Simulation summary

When Co1 Cu4 Ti1 in F-43m, cubic is calculated with r²SCAN (remark: doubtful), the magnetic moment is 0.1 μB per atom.
When Ni2 Rh5 Ti1 in I4/mmm, tetragonal (keeping the MnRh5Ni2 lattice) is calculated with GGA-PBEsol, the density of states within about 0.2 eV of the Fermi level is 1.265 states/eV per atom.
When NbRu4Mo in C2/m is calculated with MACE-MPA-0 (machine-learned potential) (remark: without LO-TO splitting), the highest zone-center phonon is 208 cm⁻¹.
When Ni2 S1 Se3 in C2/m, monoclinic is calculated with r²SCAN+D3(BJ), the shortest distance from Ni to its first shell of neighbours is 2.244 Å and the longest distance from Ni to its first shell of neighbours is 2.392 Å.